Simulation summary

[DFT (r2SCAN)] •Si≡O_3 centre near the Si(001)/SiO2 interface (model 2), 2.6 Å into the amorphous SiO2 from interface 1, total charge 0, reaction: Si• + H2S → Si-SH + H (remark: one path at one site in one model; the bonds that change differ from those named; the released atom ends up bonded, not free; not checked against measurements): energy of the transition state relative to the neutral dangling bond alone and H2S in the gas = 0.89 eV, energy of the final state relative to the neutral dangling bond alone and H2S in the gas = -0.29 eV
[DFT (r2SCAN)] a Si dangling bond (backed by two Si and one O) near the interface of HfO2 on Si(001), 0.4 Å into the Si from interface 1, the upper (001) face of Si against HfO2, total charge 0, reaction: Si• + H2S → Si-SH + H (remark: one path at one site in one model; the bonds that change differ from those named; the released atom ends up bonded, not free; not checked against measurements): energy of the transition state relative to the neutral dangling bond alone and H2S in the gas = 0.46 eV, energy of the final state relative to the neutral dangling bond alone and H2S in the gas = 0.07 eV
[HISS] Si dangling bond back-bonded to three Si atoms near the HfSiO4/Si(001) interface, 0.6 Å into the Si from interface 1, the upper (001) face of Si against HfSiO4, total charge 0, reaction: Si• + H2S → Si-SH + H (remark: one path at one site in one model; a route with other bond changes is lower; the released atom ends up bonded, not free; an end point may not be fully relaxed; more than one step, with one saddle converged; not checked against measurements): energy of the transition state relative to the neutral dangling bond alone and H2S in the gas = 1.32 eV